First-principles data

[r2SCAN] symmetric Σ5 [001] tilt grain boundary on the (310) plane of CsCl-type RuAl containing P in place of Ru, solute concentration per unit boundary area: 1.18 nm⁻²: nearest-neighbor P-Ru distance (shortest) = 2.25 Å, nearest-neighbor P-Al distance (shortest) = 2.38 Å, net atomic charge of the P solute from Bader analysis = -0.78 e, additional expansion perpendicular to the boundary plane vs. the clean boundary = 0.06 Å